Calculated properties

monoclinic CdSnSbP in Cc, C on the Sb site by DFT-HSE06 → ε(0/−) − E$_{v}$ 0.02 eV, E$_{c}$ − ε(0/−) 0.57 eV
YCuSe2 in C2/m, Se vacancy, site 4i at 0.38 0 0.71 by DD-RSH-CAM (remark: further charges may be stable) → ε(2+/0) − E$_{v}$ 1.01 eV, E$_{c}$ − ε(2+/0) 1.24 eV
triclinic Lu$_{4}$Hf$_{3}$O$_{12}$ in P$\bar{1}$, Hf-on-Lu antisite, site 2i at 0.39 0.7 0.87 by DD-RSH-CAM → ε(+/−) − E$_{v}$ 6.36 eV, E$_{c}$ − ε(+/−) 1.08 eV
scheelite-type CaMoO4 in I41/a, Ca on Mo's site by DD-RSH-CAM → ε(4+/3+) − E$_{v}$ 1.39 eV, E$_{c}$ − ε(4+/3+) 5.41 eV, ε(3+/2+) − E$_{v}$ 2.32 eV, E$_{c}$ − ε(3+/2+) 4.49 eV, ε(2+/+) − E$_{v}$ 3.06 eV, E$_{c}$ − ε(2+/+) 3.75 eV
anatase TiO2 in I41/amd, N on O's site by DFT-r2SCAN (remark: the host may rearrange around N_O(+7); N_O(+7) may not be converged) → ε(7+/5+) − E$_{v}$ 0.59 eV
α-Si3N4 in P31c, Ga on Si's site, site 6c at 0.09 0.83 0.29 by r²SCAN with HSE06 band edges (remark: further charges may be stable) → ε(0/−) − E$_{v}$ 1.14 eV, E$_{c}$ − ε(0/−) 4.99 eV
Cs3AsS4 in Pnma, N on S's site, site 4c at 0.21 0.25 0.75 by r²SCAN+rVV10 with HSE06 band edges → ε(0/−) − E$_{v}$ 2.06 eV, E$_{c}$ − ε(0/−) 1.41 eV
monoclinic Be$_{2}$Si$_{2}$As$_{3}$P in C2, vacant Be site by r²SCAN with HSE06 band edges (remark: further charges may be stable) → ε(2+/0) − E$_{v}$ 0.10 eV, E$_{c}$ − ε(2+/0) 1.51 eV, ε(0/−) − E$_{v}$ 0.35 eV, E$_{c}$ − ε(0/−) 1.26 eV, ε(−/2−) − E$_{v}$ 0.73 eV, E$_{c}$ − ε(−/2−) 0.87 eV
orthorhombic SrLaAgSe$_{2}$S in Cmcm, vacant Ag site by r²SCAN+rVV10 with HSE06 band edges → ε(+/0) − E$_{v}$ 0.40 eV, E$_{c}$ − ε(+/0) 1.91 eV, ε(0/−) − E$_{v}$ 0.51 eV, E$_{c}$ − ε(0/−) 1.80 eV
zircon (ZrSiO$_{4}$), P on the Si site adjacent to P on the Si site by PBE0 (remark: some electrons of P_Si–P_Si(-4) may be the host's own; P_Si–P_Si(-4) may not be converged) → ε(2−/4−) − E$_{v}$ 6.55 eV
2H-AgCoO$_{2}$, vacant Co site by DFT-HSE06 → ε(2−/3−) − E$_{v}$ 1.99 eV, E$_{c}$ − ε(2−/3−) 0.77 eV
orthorhombic Zn$_{2}$SnO$_{4}$ in Cmmm, H in an interstitial position by DFT-HSE06 → ε(+/0) − E$_{v}$ 2.47 eV, E$_{c}$ − ε(+/0) 0.01 eV